First-principles data

DFT (r2SCAN) run on wurtzite AlN (No. 186), carbon at the aluminum position, net magnetization 0 μB (q = -1), 1 μB (q = -2), metastable geometry for q = -1 (remark: it has rearranged away from the named sites; one charge is never the lowest (negative U); such energies were too low in their lab check) finished: Franck-Condon photoionization energy for electron release from charge -2 = 2.01 eV, Eem^vert (h⁺ capture, initial q = -2) = 2.89 eV
DFT (PBEsol) run on body-centered cubic Ta, helium hopping between interstitial positions, path: the lowest for long-range travel finished: Em = 0.10 eV
DFT (r2SCAN) run on rock-salt TaC (Fm-3m), B migration by the vacancy mechanism, path: the lowest for long-range travel, on C's site, paired with a vacancy of C (remark: a rival form or path lies close; not checked against measurements) finished: ΔP_min, lowest principal value of the transition-state elastic dipole tensor less the orientational average of the ground-state one (P > 0 for expansion) = -2.0 eV, second-largest eigenvalue of the migration dipole tensor P_sad − ⟨Pgs⟩, ground state averaged over its orientations, positive sign for dilation = 3.2 eV, max. principal value of the migration dipole tensor, transition state minus orientational average of the ground state (> 0 for expansion) = 23.4 eV
hybrid DFT (HSE06) run on oxygen-vacancy–nitrogen complex near the interface of m-HfO2(001) grown on a-SiO2, defect depth 0.8 Å from interface 2, host m-HfO2 (remark: one site in one model) finished: M_tot (spin) for charge state -1 = 0.00 μ_B, length of the shortest bond formed by the N atom, with Hf, charge state -1 = 1.957 Å, intrinsic atomic orbital (IAO) partial charge of N in charge state -1 = -0.87 e
optB88-vdW//rev-vdW-DF2 run on the reaction HI* → H* + I* on Ru(0001) precovered with 1.9 (MeCp) per nm², 1.59 nm² cell (remark: not checked against measurements) finished: reaction energy relative to isolated adsorbed species, without coadsorbate interactions = -2.34 eV
r2SCAN+rVV10 on rescaled r2SCAN geometries run on RhSi (Pnma), Cl trapped at a vacancy of Rh, Cl next to 4 Si and 1 Rh, including the vacancy's formation, Cl taken from HCl with release of H2, removed Rh referred to the pure element (remark: not checked against measurements) finished: E_sol (no ZPE) = 5.01 eV, heat of solution with the ZPE correction calculated in r2SCAN = 5.02 eV
r2SCAN on HSE06 geometries run on beta-Si3N4, complex formed by boron at the silicon position and a silicon-on-nitrogen antisite, charge +1, spin 1/2, on the N site with 3 Si at a mean 1.73 Å, about C1 symmetry, nucleus: Si with 4 N at 1.71 to 1.86 Å, 2.83 Å from the atom with the most spin (remark: the isotropic part lacks core polarization) finished: ²⁹Si isotropic hyperfine coupling constant = -16.0 MHz, anisotropic ²⁹Si hyperfine constant b (A∥ = a + 2b) = -1.29 MHz
HISS run on C on Ga's site with added H near the interface of Al2O3 on GaN(0001), interface 1 (Al2O3 on Ga-polar GaN(0001)), 3.3 Å into the GaN (remark: one site in one model; a metastable level in HSE06; the passivant doesn't stay bonded at the defect; includes a wider rearrangement of the stack; the same calculation in HSE06 missed its lab check) finished: (+3/+2) charge transition level above the VBM of GaN = 0.42 eV
PBEsol on HSE06 geometries run on 4H-SiC, complex formed by vanadium at the silicon position and interstitial hydrogen, 4H phase, S = 1/2 center at the Si h site, net charge -1 e, local symmetry close to Cs (remark: a mean over unlike nuclei or directions) finished: net spin magnetization summed over all C sites = 0.01 electrons, net spin magnetization summed over all H sites = 0.03 electrons, net spin magnetization summed over all Si sites = 0.10 electrons, net spin magnetization summed over all V sites = 0.86 electrons
CCSD(T)//ωB97X-D3(BJ) run on the gas-phase protolysis NbCl5 + CH3CH2OH → Nb(CH3CH2O)Cl4 + HCl (remark: the same calculation in ωB97M-V missed its lab check on transition metals' reaction enthalpies) finished: ΔrH(298 K) = -48.3 kJ/mol
r2SCAN+rVV10//rev-vdW-DF2 run on reaction HI* + O* → OH* + I* on Mo(110) precovered with 10.7 O per nm², A = 1.12 nm² (remark: the same calculation in rev-vdW-DF2 missed its lab check on clean surfaces' barriers; the layer has a lower arrangement that the search missed) finished: barrier height from the separately adsorbed reactants = 0.71 eV, reverse activation barrier from the separately adsorbed products = 2.09 eV, transition-state destabilization relative to the clean surface, both energies referenced to the gas (positive = less stable) = 1.19 eV
LAK on r2SCAN geometries run on non-crystalline InGaZnO4 formed by cooling at 3 kelvin per picosecond, In atom (bonded to 6 O; to 5 O without the defect; 2.50 Å from the defect) at interstitial H (charge -1; as a hydroxyl; nearest metals Zn at 2.5 Å, In at 2.5 Å, Zn at 2.5 Å, In at 2.6 Å and Zn at 2.6 Å) (remark: such values missed their lab check, which had only other elements; a learned potential made the glass; it may ionize in a larger cell; metals trap two of the electrons, and in HSE06 such forms are almost never as stable as charge +1; includes a lasting rearrangement of the glass) finished: QCC C_Q for In-115 = -186 MHz
DFT (PBEsol) run on rutile GeO2 (P42/mnm), W on Ge's site, charge +1, 1 unpaired electron finished: minimum principal value of the onsite force-constant tensor Φii of the tungsten atom = 31.9 eV/Å², W self-force constant in the principal direction of intermediate stiffness = 34.3 eV/Å², W self-force constant along the stiffest principal axis = 53.3 eV/Å²
DFT (r2SCAN) run on diamond cubic Si (No. 227), complex formed by a substitutional germanium impurity and interstitial chlorine, net magnetization 0 μB (q = +1), 1 μB (q = 0) (remark: the pair isn't bound at some charges; depends on the cell's size; such barriers missed their lab check, and real ones can be far lower) finished: Marcus-theory energy barrier to electron capture, initial charge +1 = 0.00 eV
HSE06 (relaxed in HSE06) run on a-In-Sn-O (In:Sn = 5:1) containing an H_i defect, site mean, EF set to the CBM, μ = ½E(H2) (remark: a learned potential made the glass; not checked against measurements) finished: formation energy in charge state +1 = -1.30 eV, q = -1 formation energy (hydride-only data for q = -1) = 1.59 eV
optB86b-vdW on r2SCAN geometries run on NiSi (Pnma), Nb on Si's site, rich limits set by the pure elements or spontaneous vacancies, ignoring other compounds (remark: not checked against measurements) finished: dissolution energy of Nb from bulk Nb (Ni-rich) = 0.84 eV, dissolution energy of Nb from bulk Nb (Si-rich) = 1.82 eV
ωB97M-V//ωB97X-D3(BJ) run on gas-phase dissociation GaMe3(py)⁺ → GaMe3 + pyridine⁺, py: pyridine (remark: not checked against measurements) finished: energy of dissociation at 0 K = 2.45 eV
hybrid DFT (HSE06) run on monoclinic ZrO2 (P21/c), Os on Zr's site, charge +1, spin 3/2, about C1 symmetry, nucleus: O with 1 Os at 2.04 Å and 3 Zr at 2.23 to 2.52 Å, 2.04 Å from the atom with the most spin finished: integrated p spin density inside the atomic PAW sphere = 0.068 electrons
HSE06 on r2SCAN geometries run on amorphous indium gallium oxide with an atomic In:Ga ratio of 1:2, In atom (bonded to 4 O; to 5 O without the defect; 2.73 Å from the defect) at an O vacancy holding two H (charge +2; as one H on metal and a hydroxyl; the missing O was bonded to 2 In and 1 Ga; nearest metals Ga at 1.9 Å, In at 2.7 Å, Ga at 3.0 Å, Ga at 3.2 Å and In at 3.4 Å) (remark: such values missed their lab check, which had only other elements; a learned potential made the glass) finished: QCC C_Q for In-115 = 298 MHz
rev-vdW-DF2 run on boron atom adsorbed on the Si/Ti termination of Ti5Si3(0001), boron coverage of 2.1 nm⁻², most stable position finished: height of B relative to the top atomic plane of the clean surface = 0.85 Å, nearest B–Si separation = 2.07 Å, nearest B–Ti separation = 2.08 Å, Bader charge of the boron atom = -1.24 e
DFT-LDA run on (In + P)-doped rutile TiO2 (16-f.u. cell, Ti sites substituted with 1 In and 1 P), lowest-energy configuration found, relaxed to zero stress, space group Cm, parent rutile axes with a ≤ b (remark: not checked against measurements; the cell is polar, so this may be a frozen ferroelectric's response; undoped rutile TiO2 comes out much too soft; includes local shifts around the defects) finished: ionic polarisation using formal charges = 8.7 μC/cm²
RPBE ΔSCF on r2SCAN+rVV10 geometries run on pristine Pd(111), Si atom (in Cl3Si; bonded to 3 Cl, and to 3 Pd of the surface) of reacted Si2Cl6 (split into Cl3Si (on Pd), 2 × Cl (on Pd) and ClSi (on Pd)), coverage 0.95 × 10¹⁴ cm⁻² (remark: not checked against measurements; other products may be lower) finished: work-function-corrected Si 2p3/2 BE shift (adsorbate-free surface Φ added) relative to Si bonded to 3 Cl and Si in gas-phase Si2Cl6 = -2.82 eV
TASK on r2SCAN geometries run on AlAs:Si (F-43m, N_Si = 6.8×10²⁰ cm⁻³, 3.12% of Al sites), periodically doped with neutral impurities, r2SCAN cell parameters from before doping, excluding SOC (remark: the same calculation in HSE06 missed its lab check) finished: calculated Eg(charged) − Eg(neutral) for the undoped host with as many extra electrons in jellium = -0.054 eV, electron optical mass in the jellium-doped pure host at equal carrier density = 0.383 m0, intraband plasma frequency of the pure host at equal electron doping with a homogeneous neutralizing background = 1.57 eV
PBE0-D3(BJ)//ωB97X-D3(BJ) run on gas-phase dissociative electron attachment e⁻ + Se(OiPr)2 → Se(OiPr)⁻ + OiPr (remark: not checked against measurements) finished: thermochemical onset at 0 K = 0.61 eV